First-principles data

monoclinic YScTa2O8 in P2, niobium dopant on a tantalum site (Nb_{Ta}) (site 1 of 2), 1 in every 4 substituted
functional: DFT-PBEsol
energy of substitution: 0.52 eV

cubic Ba2TiSnO6 in Fm-3m
functional: DFT-r2SCAN
computed band gap Eg: 3.39 eV

ZrSnS4 in P2/m
functional: HSEsol
computed largest spacing between adjacent energy levels near the Fermi level: 0.553 eV
computed E_LUMO − E_HOMO: 0.553 eV

rhombohedral Rh2O3 in R-3c
functional: PET-MAD-S 1.6+D3(BJ) (machine-learned potential)
average volume per atom: 10.5 Å3/atom

fluorite-type LuH2 in Fm-3m, neutral hydrogen vacancy (V_{H}), in the hydrogen-rich limit, using a cell of 24 atoms
functional: TPSS
remark: doubtful: it includes the strain energy of another functional's geometry
E_f: 1.44 eV

NbWS4 in P-6m2, P substituting for S (next to 3 W), 6.25% P
functional: GFN1-xTB (tight binding)
DOS within ~0.4 eV of EF: 0.618 states/eV per atom

orthorhombic Ti2CN(100) surface in Pmmn, 6.0 Å thin film
functional: optB88-vdW
DOS within ~0.2 eV of EF: 0.564 states/eV per atom

Cd3Mg2ZnS4Se2 in P3m1
functional: DFT-PBE
directionally averaged hole effective mass (harmonic mean): 0.425 m₀
enthalpy of mixing ΔH_mix from the P3m1 end members Cd3Zn3S4Se2 and Cd3Mg3S4Se2: -2.970 meV/atom